Simulation summary

1. orthorhombic Zr2Ti2Zn2GaSi [#21]: PET-MAD-S 1.6 (machine-learned potential) energy of mixing from ZrTiZnGa and ZrTiZnSi in the I-4m2 structure -1.451 meV/atom